First-principles data

scheelite-type MoCaO$_{4}$(001) surface (I4$_{1}$/a) by the study of adsorption in HSE06 (starting from r2SCAN's structures) -> CO adsorption energy (HSE06) -0.23 eV
WHf(010) surface (Cmmm) by the study of adsorption in HSE06 (starting from r2SCAN's structures) -> CO adsorption energy (HSE06) -2.994 eV
SnBeAg$_{2}$Te$_{4}$(001) surface (I$\bar{4}$2m) by the study of adsorption in HSE06 (starting from r2SCAN's structures) -> CO adsorption energy (HSE06) -0.19 eV
Ag$_{2}$BaTlTe$_{4}$(001) surface (I4mm) by the study of adsorption in HSE06 (starting from r2SCAN's structures) (remark: on one of two sides that nearly tie) -> CO adsorption energy (HSE06) -0.01 eV
AgZnInTe3 (Cm), (010) surface by the study of adsorption in HSE06 (starting from r2SCAN+rVV10's structures) -> CO adsorption energy (HSE06) -0.17 eV
IrSr$_{2}$Si(0001) surface (R3m) by the study of adsorption in HSE06 (starting from r2SCAN's structures) -> CO adsorption energy (HSE06) -0.644 eV
AgNaO(110) surface (I4/mmm) by the study of adsorption in HSE06 (starting from r2SCAN's structures) -> CO adsorption energy (HSE06) -0.98 eV
WNb$_{3}$Ta$_{4}$(110) surface (P4/mmm) by the study of adsorption in HSE06 (starting from r2SCAN's structures) -> CO adsorption energy (HSE06) -3.27 eV
LaNaS$_{2}$(100) surface (I4$_{1}$/amd) by the study of adsorption in HSE06 (starting from r2SCAN+rVV10's structures) -> CO adsorption energy (HSE06) -0.26 eV
Pt$_{7}$TiCa$_{2}$As$_{3}$(001) surface (I$\bar{4}$m2) by the study of adsorption in HSE06 (starting from r2SCAN's structures) -> CO adsorption energy (HSE06) -1.762 eV
Mn$_{2}$As$_{3}$O$_{6}$Cl(010) surface (P2/c) by the study of adsorption in HSE06 (starting from r2SCAN's structures) -> CO adsorption energy (HSE06) 0.00 eV
Cs2AgBiCl6 double perovskite (Fm-3m), (110) surface by the study of adsorption in HSE06 (starting from r2SCAN+rVV10's structures) -> CO adsorption energy (HSE06) -0.212 eV
AlPt$_{7}$Sr$_{2}$As$_{3}$(001) surface (I$\bar{4}$m2) by the study of adsorption in HSE06 (starting from r2SCAN's structures) -> CO adsorption energy (HSE06) -1.528 eV
BiErTe$_{3}$(11$\bar{2}$0) surface (R3m) by the study of adsorption in HSE06 (starting from r2SCAN+rVV10's structures) -> CO adsorption energy (HSE06) -0.57 eV
GeSb4Se7 (P-3m1), (0001) surface by the study of adsorption in HSE06 (starting from r2SCAN+D4's structures) -> CO adsorption energy (HSE06) -0.02 eV
pucherite (VBiO$_{4}$), (010) facet by the study of adsorption in HSE06 (starting from r2SCAN's structures) -> CO adsorption energy (HSE06) -0.11 eV